Calculated properties

Q: What does ωB97M-V//ωB97X-D3(BJ) give for gaseous WCl4(OtBu) (name: (tert-butoxo)tetrachlorotungsten) (remark: not checked against measurements)?
A: The adiabatic electron affinity is 2.79 eV.